Ru(0001), with a quarter layer of O in hcp hollows (2×2), surface Ru atom (bonded to 9 Ru, and to O of the adsorbate; 1.2 Å below the adsorbate-free surface's top heavy atom) beside intact adsorbed BuPO3H2, coverage 0.57 per nm² by RPBE ΔSCF on r2SCAN+rVV10 geometries (remark: its lab check passed, but had no case like this) → Ru 3d5/2 core-level binding energy relative to EF (calibrated against one experimental peak) 279.82 eV, ruthenium 3d5/2 core-electron binding energy shift (ΔCEBE) from the same level in the substrate -0.17 eV